* GeC (germanium carbide) [R3̄m, no. 166]: DFT-PBE m_e* 0.31 m0
* K2NiF4-type strontium orthostannate [I4/mmm, no. 139]: DFT-PBE m_e* 0.35 m0
* AgCu₃O₂ [R3̄m, no. 166]: PBE+D3(BJ) m_e* 1.13 m0
* Ag₂TaNbO₆ [R3, no. 146]: TPSS m_e* 0.61 m0